{"compound": "w-AlN", "system": "Va_Al–S_N complex, charge +1, spin 3/2, about Cs symmetry, nucleus: Al with 4 N at 1.88 to 1.89 Å, 1.88 Å from the atom with the most spin, mean of 2 alike, the higher in isotropic coupling's size of 2 such", "method": "DD-PBE0 on HSE06 geometries", "remark": "the ground state is unsure", "²⁷Al quadrupolar coupling constant [MHz]": -2.74, "integrated spin magnetization in the atom's Voronoi volume [electrons]": -0.001}
{"compound": "wurtzite GaN", "system": "Ca_Ga–Al_Ga complex, charge 0, spin 1/2, about C1 symmetry, nucleus: Al with 4 N at 1.84 to 1.91 Å, part of the defect, 5.34 Å from the atom with the most spin", "method": "r2SCAN on HSE06 geometries", "²⁷Al quadrupolar coupling constant [MHz]": -3.69, "integrated spin magnetization in the atom's Voronoi volume [electrons]": 0.000}
{"compound": "alpha-Al₂O₃", "space_group": "R-3c", "system": "La_Al–F_O complex, charge 0, spin 1/2, about C1 symmetry, nucleus: Al with 5 O at 1.78 to 2.07 Å, 2.79 Å from the atom with the most spin", "method": "r2SCAN on HSE06 geometries", "remark": "this charge is never the stable one; the sign means little, as η is near 1", "²⁷Al quadrupolar coupling constant [MHz]": -4.55}